Calculated properties

Compound & Space group & System & Theory & Remark & Result & observed \\
\hline
monoclinic SbTe5 & P2/m & +2% biaxial strain in the (001) plane & hybrid DFT (HSE06) & without LO-TO splitting & top optical phonon 152 cm-1 & - \\
ZB InP & - & +1.8% shear strain between [001] and [110] & TM & - & energy relative to the unstrained cell 1.184 meV/atom; shear stress 0.762 GPa & - \\
trigonal MgZn5O6 & P-3m1 & +0.5% uniaxial strain along [0001] & mBEEF & - & volume 9.9 Å³/atom & - \\
tetragonal Nb5Mo3 & P4/mmm & +2% biaxial strain in the (100) plane, other dimensions held & r2SCAN+D3(BJ)-ATM & - & density of states within about 0.2 eV of the Fermi level 0.832 states/eV per atom; energy relative to the unstrained cell 20.68 meV/atom; mean in-plane stress, positive in tension 9.150 GPa & - \\
Mg2BN2Cl & C2/c & - & DFT (LDA) & - & mean electronic relative permittivity 3.388; long-wavelength refractive index (mean over directions) 1.841 & - \\
hexagonal NbAuAl & P63/mmc & - & DFT (r2SCAN) & - & energy of formation -0.33 eV/atom & - \\
rhombohedral CsInBr2 & R-3m & - & hybrid DFT (HSE06) & - & calculated smallest direct gap 3.685 eV & - \\
orthorhombic In2S3 & Fddd & - & DFT (r2SCAN) & - & calculated smallest direct gap 1.465 eV & In2S3 (β, I41/amd): smallest direct gap = 2.03 eV (300 K, optical) \\